one-shot HSE06 on r2SCAN+rVV10 orbitals and geometries gives a free-standing (211) film of 5 cation layers cut from antipolar orthorhombic (Pbca) HfO2 (indexed on a 10.0 × 5.2 × 5.0 Å cell, in-plane lattice relaxed, with areas as cut, bare) (remark: this method missed its lab check; the k-mesh can miss a band edge) an E_vac − E_VBM(bulk) averaged over both surfaces of 8.36 eV.